Calculated properties

We ran HSE06 on the Zn_Ti defect (6-fold site) in hexagonal Ti3C2Si (P6_3/mmc) (1 in 24) and found that its D(E) averaged from about 0.4 eV below to about 0.4 eV above E_F is 0.230 states/eV per atom.